Calculated properties

When BiIn4Te3 (I4/mmm) is calculated with r2SCAN+rVV10, the interband ε2 (0.5 eV) is 21, the interband ε2 (0.75 eV) is 13, the interband ε2 (1 eV) is 8.3, the interband ε2 (1.25 eV) is 9.2, the interband ε2 (1.5 eV) is 13 and the interband ε2 (2 eV) is 20.
When Sc8C3OSe3 (R-3m, No. 166) is calculated with r2SCAN, the interband ε2 (0.5 eV) is 43, the interband ε2 (0.75 eV) is 11, the interband ε2 (1 eV) is 6.2, the interband ε2 (1.25 eV) is 3.1, the interband ε2 (1.5 eV) is 4.0 and the interband ε2 (2 eV) is 7.3.
We ran r2SCAN on Ca2Pd4Ga3Sn (P-4m2, No. 115) and found that its interband ε2 (3 eV) is 4.9 and its interband ε2 (5 eV) is 5.6.
When Ni2CuZn (Cm, No. 8) is calculated with r2SCAN, the interband ε2 (0.5 eV) is 70, the interband ε2 (0.75 eV) is 40, the interband ε2 (1 eV) is 31, the interband ε2 (1.25 eV) is 27, the interband ε2 (1.5 eV) is 24 and the interband ε2 (2 eV) is 18.